Within derived from the Boltzmann equation for a metal (on r²SCAN's electron-phonon coupling, with PBEsol's spin-orbit correction), In5Te6 (C2/m) is found to have a ρph(300 K) × density of 258.2 μΩ cm g/cm³.